DFT results

an isolated pair of neutral P and Cd atoms, lowest electronic state found, classical scattering by the repulsive part of the potential, P striking Cd at rest, by laboratory energy
functional: scalar-relativistic r2SCAN
remark: not checked against measurements
S_n at 128 eV: 165 eV Å²
S_n at 383 eV: 305 eV Å²
S_n at 1276 eV: 532 eV Å²
S_n at 3827 eV: 767 eV Å²

Cr + Br system (two neutral atoms in free space), lab energies for Br on stationary Cr, classical scattering off the repulsive wall of the lowest electronic state found
functional: scalar-relativistic r2SCAN
remark: not checked against measurements
S_n at 254 eV: 476 eV Å²
S_n at 761 eV: 873 eV Å²
S_n at 2537 eV: 1500 eV Å²
S_n at 7610 eV: 2230 eV Å²

He + Sr system (two neutral atoms in free space), lab energies for He on stationary Sr, classical scattering off the repulsive wall of the lowest electronic state found
functional: scalar-relativistic r2SCAN
remark: not checked against measurements
S_n at 105 eV: 14.9 eV Å²
S_n at 314 eV: 21.2 eV Å²
S_n at 1046 eV: 26.1 eV Å²
S_n at 3137 eV: 26.9 eV Å²

Cl + Cd system (two neutral atoms in free space), lab energies for Cl on stationary Cd, classical scattering off the repulsive wall of the lowest electronic state found
functional: scalar-relativistic r2SCAN
remark: not checked against measurements; the basis may hold a barely bound electron too tightly
S_n at 3946 eV: 915 eV Å²

Cd + La system (two neutral atoms in free space), lab energies for La on stationary Cd, classical scattering off the repulsive wall of the lowest electronic state found
functional: scalar-relativistic r2SCAN
remark: not checked against measurements
S_n at 224 eV: 618 eV Å²
S_n at 671 eV: 1180 eV Å²
S_n at 2236 eV: 2270 eV Å²
S_n at 6707 eV: 3680 eV Å²

an isolated pair of neutral Kr and Sb atoms, lowest electronic state found, classical scattering by the repulsive part of the potential, Kr striking Sb at rest, by laboratory energy
functional: scalar-relativistic r2SCAN
remark: not checked against measurements
S_n at 169 eV: 438 eV Å²
S_n at 506 eV: 802 eV Å²
S_n at 1688 eV: 1470 eV Å²
S_n at 5065 eV: 2310 eV Å²

an isolated pair of neutral Ca and Tl atoms, lowest electronic state found, classical scattering by the repulsive part of the potential, Tl striking Ca at rest, by laboratory energy
functional: scalar-relativistic r2SCAN
remark: not checked against measurements
S_n at 610 eV: 816 eV Å²
S_n at 1830 eV: 1480 eV Å²
S_n at 6100 eV: 2660 eV Å²
S_n at 18299 eV: 4170 eV Å²

an isolated pair of neutral Ne and Nb atoms, lowest electronic state found, classical scattering by the repulsive part of the potential, Nb striking Ne at rest, by laboratory energy
functional: scalar-relativistic r2SCAN
remark: not checked against measurements
S_n at 560 eV: 511 eV Å²
S_n at 1681 eV: 872 eV Å²
S_n at 5604 eV: 1480 eV Å²
S_n at 16812 eV: 2030 eV Å²

Sc + Sr system (two neutral atoms in free space), lab energies for Sc on stationary Sr, classical scattering off the repulsive wall of the lowest electronic state found
functional: scalar-relativistic r2SCAN
remark: not checked against measurements
S_n at 151 eV: 290 eV Å²
S_n at 454 eV: 516 eV Å²
S_n at 1513 eV: 866 eV Å²
S_n at 4539 eV: 1250 eV Å²

Ca + Se system (two neutral atoms in free space), lab energies for Se on stationary Ca, classical scattering off the repulsive wall of the lowest electronic state found
functional: scalar-relativistic r2SCAN
remark: not checked against measurements
S_n at 297 eV: 535 eV Å²
S_n at 891 eV: 945 eV Å²
S_n at 2970 eV: 1530 eV Å²
S_n at 8911 eV: 2260 eV Å²

Na + S system (two neutral atoms in free space), lab energies for S on stationary Na, classical scattering off the repulsive wall of the lowest electronic state found
functional: scalar-relativistic r2SCAN
remark: not checked against measurements
S_n at 239 eV: 285 eV Å²
S_n at 718 eV: 474 eV Å²
S_n at 2395 eV: 724 eV Å²
S_n at 7184 eV: 857 eV Å²

P + Cs system (two neutral atoms in free space), lab energies for Cs on stationary P, classical scattering off the repulsive wall of the lowest electronic state found
functional: scalar-relativistic r2SCAN
remark: not checked against measurements
S_n at 529 eV: 767 eV Å²
S_n at 1587 eV: 1340 eV Å²
S_n at 5291 eV: 2170 eV Å²
S_n at 15873 eV: 3080 eV Å²

Si + Pd system (two neutral atoms in free space), lab energies for Si on stationary Pd, classical scattering off the repulsive wall of the lowest electronic state found
functional: scalar-relativistic r2SCAN
remark: not checked against measurements
S_n at 126 eV: 150 eV Å²
S_n at 379 eV: 284 eV Å²
S_n at 1264 eV: 479 eV Å²
S_n at 3792 eV: 692 eV Å²

Mn + Sr system (two neutral atoms in free space), lab energies for Mn on stationary Sr, classical scattering off the repulsive wall of the lowest electronic state found
functional: scalar-relativistic r2SCAN
remark: not checked against measurements
S_n at 163 eV: 292 eV Å²
S_n at 488 eV: 552 eV Å²
S_n at 1627 eV: 1020 eV Å²
S_n at 4881 eV: 1530 eV Å²

Kr + Bi system (two neutral atoms in free space), lab energies for Kr on stationary Bi, classical scattering off the repulsive wall of the lowest electronic state found
functional: scalar-relativistic r2SCAN
remark: not checked against measurements
S_n at 140 eV: 331 eV Å²
S_n at 420 eV: 618 eV Å²
S_n at 1401 eV: 1160 eV Å²
S_n at 4203 eV: 1880 eV Å²

an isolated pair of neutral I and Lu atoms, lowest electronic state found, classical scattering by the repulsive part of the potential, Lu striking I at rest, by laboratory energy
functional: scalar-relativistic r2SCAN
remark: not checked against measurements
S_n at 238 eV: 674 eV Å²
S_n at 714 eV: 1280 eV Å²
S_n at 2379 eV: 2390 eV Å²
S_n at 7136 eV: 4040 eV Å²

Na + Ca system (two neutral atoms in free space), lab energies for Ca on stationary Na, classical scattering off the repulsive wall of the lowest electronic state found
functional: scalar-relativistic r2SCAN
remark: not checked against measurements
S_n at 274 eV: 375 eV Å²
S_n at 823 eV: 570 eV Å²
S_n at 2743 eV: 874 eV Å²
S_n at 8230 eV: 1090 eV Å²

N + Nb system (two neutral atoms in free space), lab energies for Nb on stationary N, classical scattering off the repulsive wall of the lowest electronic state found
functional: scalar-relativistic r2SCAN
remark: not checked against measurements
S_n at 763 eV: 427 eV Å²
S_n at 2290 eV: 794 eV Å²
S_n at 7633 eV: 1280 eV Å²
S_n at 22899 eV: 1700 eV Å²

Mg + Se system (two neutral atoms in free space), lab energies for Mg on stationary Se, classical scattering off the repulsive wall of the lowest electronic state found
functional: scalar-relativistic r2SCAN
remark: not checked against measurements
S_n at 131 eV: 148 eV Å²
S_n at 392 eV: 256 eV Å²
S_n at 1308 eV: 426 eV Å²
S_n at 3923 eV: 583 eV Å²

Nb + Ag system (two neutral atoms in free space), lab energies for Ag on stationary Nb, classical scattering off the repulsive wall of the lowest electronic state found
functional: scalar-relativistic r2SCAN
remark: not checked against measurements
S_n at 216 eV: 516 eV Å²
S_n at 648 eV: 999 eV Å²
S_n at 2161 eV: 1940 eV Å²
S_n at 6483 eV: 3120 eV Å²

V + Cd system (two neutral atoms in free space), lab energies for Cd on stationary V, classical scattering off the repulsive wall of the lowest electronic state found
functional: scalar-relativistic r2SCAN
remark: not checked against measurements
S_n at 321 eV: 591 eV Å²
S_n at 962 eV: 1070 eV Å²
S_n at 3207 eV: 1930 eV Å²
S_n at 9620 eV: 3010 eV Å²

Pd + Xe system (two neutral atoms in free space), lab energies for Pd on stationary Xe, classical scattering off the repulsive wall of the lowest electronic state found
functional: scalar-relativistic r2SCAN
remark: not checked against measurements
S_n at 181 eV: 480 eV Å²
S_n at 543 eV: 954 eV Å²
S_n at 1811 eV: 1810 eV Å²
S_n at 5432 eV: 2940 eV Å²

In + Lu system (two neutral atoms in free space), lab energies for In on stationary Lu, classical scattering off the repulsive wall of the lowest electronic state found
functional: scalar-relativistic r2SCAN
remark: not checked against measurements
S_n at 166 eV: 428 eV Å²
S_n at 497 eV: 816 eV Å²
S_n at 1656 eV: 1570 eV Å²
S_n at 4969 eV: 2660 eV Å²

an isolated pair of neutral Fe and Co atoms, lowest electronic state found, classical scattering by the repulsive part of the potential, Co striking Fe at rest, by laboratory energy
functional: scalar-relativistic r2SCAN
remark: not checked against measurements
S_n at 206 eV: 304 eV Å²
S_n at 617 eV: 578 eV Å²
S_n at 2055 eV: 1060 eV Å²
S_n at 6166 eV: 1690 eV Å²

an isolated pair of neutral Ni and Rb atoms, lowest electronic state found, classical scattering by the repulsive part of the potential, Rb striking Ni at rest, by laboratory energy
functional: scalar-relativistic r2SCAN
remark: not checked against measurements
S_n at 246 eV: 437 eV Å²
S_n at 737 eV: 838 eV Å²
S_n at 2456 eV: 1590 eV Å²
S_n at 7369 eV: 2460 eV Å²

Sc + Pd system (two neutral atoms in free space), lab energies for Sc on stationary Pd, classical scattering off the repulsive wall of the lowest electronic state found
functional: scalar-relativistic r2SCAN
remark: not checked against measurements
S_n at 142 eV: 225 eV Å²
S_n at 427 eV: 430 eV Å²
S_n at 1422 eV: 804 eV Å²
S_n at 4267 eV: 1230 eV Å²

Ag + Sb system (two neutral atoms in free space), lab energies for Ag on stationary Sb, classical scattering off the repulsive wall of the lowest electronic state found
functional: scalar-relativistic r2SCAN
remark: not checked against measurements
S_n at 189 eV: 506 eV Å²
S_n at 566 eV: 998 eV Å²
S_n at 1886 eV: 1860 eV Å²
S_n at 5658 eV: 3060 eV Å²

Na + Fe system (two neutral atoms in free space), lab energies for Fe on stationary Na, classical scattering off the repulsive wall of the lowest electronic state found
functional: scalar-relativistic r2SCAN
remark: not checked against measurements
S_n at 343 eV: 389 eV Å²
S_n at 1029 eV: 646 eV Å²
S_n at 3429 eV: 998 eV Å²
S_n at 10287 eV: 1380 eV Å²

H + Br system (two neutral atoms in free space), lab energies for Br on stationary H, classical scattering off the repulsive wall of the lowest electronic state found
functional: scalar-relativistic r2SCAN
remark: not checked against measurements
S_n at 8027 eV: 182 eV Å²
S_n at 24081 eV: 240 eV Å²
S_n at 80270 eV: 278 eV Å²
S_n at 240810 eV: 267 eV Å²

an isolated pair of neutral Mo and La atoms, lowest electronic state found, classical scattering by the repulsive part of the potential, La striking Mo at rest, by laboratory energy
functional: scalar-relativistic r2SCAN
remark: not checked against measurements
S_n at 245 eV: 614 eV Å²
S_n at 734 eV: 1220 eV Å²
S_n at 2448 eV: 2300 eV Å²
S_n at 7343 eV: 3750 eV Å²

P + Mn system (two neutral atoms in free space), lab energies for Mn on stationary P, classical scattering off the repulsive wall of the lowest electronic state found
functional: scalar-relativistic r2SCAN
remark: not checked against measurements
S_n at 277 eV: 381 eV Å²
S_n at 832 eV: 689 eV Å²
S_n at 2774 eV: 1110 eV Å²
S_n at 8321 eV: 1520 eV Å²

Mg + Rh system (two neutral atoms in free space), lab energies for Mg on stationary Rh, classical scattering off the repulsive wall of the lowest electronic state found
functional: scalar-relativistic r2SCAN
remark: not checked against measurements
S_n at 124 eV: 134 eV Å²
S_n at 371 eV: 241 eV Å²
S_n at 1236 eV: 397 eV Å²
S_n at 3709 eV: 567 eV Å²